C-type Tm2O3: calculated and measured properties

Debye temperature. Calculations give 395 K with r2SCAN. Experiment gives 365.6 K (Mn2O3 type, polycrystal, 293 K, from elastic constants, 96% dense).

Transverse speed of sound. Calculations give 2.86 km/s with r2SCAN. Measurements give 2.715 km/s (Mn2O3 type, polycrystal, 293 K, 96% dense, resonance).